Computed values

ordered In₀.₇₅Ga₀.₂₅Te (I422, No. 97) was studied in optB86b-vdW, where its calculated band gap Eg equals 0.0 eV.
a (010)-oriented ordered Hf₀.₅Ti₀.₅S₂ surface (Pc, No. 7) (t_film = 11.9 Å) was studied in PBEsol, where its calculated band gap Eg equals 0.4 eV.
Within rev-vdW-DF2, a neutral Nb vacancy in TiNbB2 (Amm2) (28-atom cell, from the pure elements) (remark: doubtful: it includes the strain energy of another functional's geometry) is found to have a defect formation enthalpy ΔHf of 5.0 eV.
Within MACE-MPA-0 (machine-learned potential), Pb6Sn4SeS3Te6 (C2) (remark: doubtful: the cell and its end members may not have kept one structure) is found to have a mixing energy relative to Pb₃Sn₂Se₂Te₃ and Pb₃Sn₂S₂Te₃ in the Imm2 structure of 0.140 meV per atom.
A (112̄0) surface slab of diyttrium carbide (approx. thickness 7 Å, Sc instead of the outermost Y) was studied in PBEsol, where its density of states within about 0.2 eV of the Fermi energy equals 1.053 states/eV per atom.
Within revTPSS, neutral antisite tin on the titanium sublattice (Sn_Ti) in SnTiSe₄ (P3̄m1, No. 164) (24-atom simulation cell) is found to have a density of states within about 0.4 eV of the Fermi energy of 0.241 states/eV per atom.
Within AM05, the (11-20) surface of TaPbSe2 (P-6m2) (8.5 Å film) is found to have a work function φ of 4.0 eV.
Hg4ZnCdTe6 (C2) was studied in PBEsol, where its average volume per atom equals 29 Å3/atom.
Within PBE, a neutral copper interstitial defect (Cuᵢ) in rock-salt rubidium iodide (32-atom simulation cell) is found to have a total spin moment per cell of 0.993 μB and a maximum local spin moment of 0.236 μB.
Within rev-vdW-DF2, neutral antisite tellurium on the tungsten sublattice (Te_W) in ordered W₀.₅Mo₀.₅SeTe (P3m1, No. 156) (pure-element reservoirs, 24-atom supercell) is found to have a defect formation enthalpy ΔHf of 3.5 eV.
Within LDA, AlGaYN₃ (Cm, No. 8) is found to have a cell parameter a of 5.771 Å, a lattice constant b of 10.10 Å, a cell parameter along the c axis of 5.125 Å, a density ρ of 5.059 g cm⁻³, a mean nearest-neighbour (NN) spacing of 1.950 Å and a β angle of the conventional unit cell of 90.09 degrees.
Within HSE06@PBE, a nanosheet of Mo₂Ta₂O₁₁ (R3̄m, No. 166) (2-layer) is found to have an electron affinity (EA) of 5.4 eV.